Computed values

## β-Si<sub>3</sub>N<sub>4</sub> (10-10) surface without adsorbates, surface N atom (bonded to 2 Si, and to In of the adsorbate; level with the adsorbate-free surface's top heavy atom; one of 2 alike) beside reacted InMe3 (split into CH3In (on N) and 2 × CH3 (on Si)), θ = 0.76 nm⁻²
r2SCAN ΔSCF on r2SCAN+rVV10 geometries results
remark: its lab check passed, but had no case like this; other products may be lower
core-level N 1s binding energy (from the vacuum level of the adsorbate-free surface, calibrated to one measured line): 402.42 eV
core-level N 1s binding-energy shift (relative to the substrate's own line): -1.09 eV
initial-state part of the N 1s shift (relative to the substrate's own line): -0.87 eV
final-state (screening) part of the N 1s shift (relative to the substrate's own line): -0.22 eV